DFT results

compound  symmetry  theory  remark  result
HfOsTe  F-43m  r2SCAN+rVV10  -  volume per atom 20.6 Å^3/atom
Mn3AlAs3  P3m1  r2SCAN+rVV10  the magnetic order is undecided  largest local moment 4.12 μ_B; saturation magnetization 0.00 T; absolute spin polarisation at the Fermi level 0.00 %; energy by which FM order is favored over the best competing order -306 meV per magnetic atom
Al2Ni2ScSi  Pmmn  r2SCAN  -  crystallographic density D_x 4.77 g/cc; energy above the lowest-energy combination of other phases 58 meV atom⁻¹; atomization energy per atom 4.89 eV per atom; DOS at the Fermi level 0.49 per eV per atom
Ni10Co7Fe6Si7O40  P1  r2SCAN  the magnetic order is undecided  largest local moment 3.76 μ_B; saturation magnetization 0.29 T; energy by which FM order is favored over the best competing order -111 meV per magnetic atom